With r²SCAN + SOC, we obtain for Tl$_{4}$FrF$_{5}$ [C2/m, #12] a valence spin splitting of 0.00 meV, a valence spin splitting coefficient α of 0.00 eV Å, a conduction spin splitting of 0.00 meV and a conduction spin splitting coefficient α of 0.00 eV Å.
With r²SCAN + SOC, we obtain for RbLi4NbO5 [P-1] a valence spin splitting of 0.00 meV, a valence spin splitting coefficient α of 0.00 eV Å, a conduction spin splitting of 0.00 meV and a conduction spin splitting coefficient α of 0.00 eV Å.
With r²SCAN + SOC, we obtain for NbNa$_{3}$OF$_{6}$ [P2$_{1}$2$_{1}$2$_{1}$, #19] a valence spin splitting of 4 meV and a conduction spin splitting of 0.00 meV.
With r²SCAN + SOC, we obtain for InLi$_{2}$NaBr$_{6}$ [R3, #146] a valence spin splitting of 21 meV, a valence spin splitting coefficient α of 0.08 eV Å and a conduction spin splitting of 0.00 meV.
With r²SCAN + SOC, we obtain for C$_{17}$H$_{15}$N$_{2}$O$_{3}$P [P$\bar{1}$, #2] a valence spin splitting of 0.00 meV, a valence spin splitting coefficient α of 0.00 eV Å, a conduction spin splitting of 0.00 meV and a conduction spin splitting coefficient α of 0.00 eV Å.
Calculations on C$_{27}$H$_{27}$NO$_{4}$ [P1, #1] with r²SCAN + SOC yield a valence spin splitting of 0.00 meV and a conduction spin splitting of 0.00 meV.
With r²SCAN + SOC, we obtain for YLaH$_{2}$Cl$_{4}$ [P$\bar{6}$m2, #187] a valence spin splitting of 1 meV and a conduction spin splitting of 0.00 meV.
Calculations on NaBa4B3N6 [Im-3m] with r²SCAN + SOC yield a valence spin splitting of 0.00 meV, a valence spin splitting coefficient α of 0.00 eV Å, a conduction spin splitting of 0.00 meV and a conduction spin splitting coefficient α of 0.00 eV Å.
Calculations on Cs3Sc3ZrS8 [R-3m] with r²SCAN + SOC yield a valence spin splitting of 0.00 meV, a valence spin splitting coefficient α of 0.00 eV Å, a conduction spin splitting of 0.00 meV and a conduction spin splitting coefficient α of 0.00 eV Å.
Calculations on CsSbCl$_{4}$F$_{2}$ [P4$_{2}$/m, #84] with r²SCAN + SOC yield a valence spin splitting of 0.00 meV, a valence spin splitting coefficient α of 0.00 eV Å, a conduction spin splitting of 0.00 meV and a conduction spin splitting coefficient α of 0.00 eV Å.
With r²SCAN + SOC, we obtain for TlIr(SO4)2 [P-3] a valence spin splitting of 0.00 meV, a valence spin splitting coefficient α of 0.00 eV Å, a conduction spin splitting of 0.00 meV and a conduction spin splitting coefficient α of 0.00 eV Å.
Calculations on GaSbO$_{3}$ [Pcca, #54] with r²SCAN + SOC yield a valence spin splitting of 0.00 meV, a valence spin splitting coefficient α of 0.00 eV Å, a conduction spin splitting of 0.00 meV and a conduction spin splitting coefficient α of 0.00 eV Å.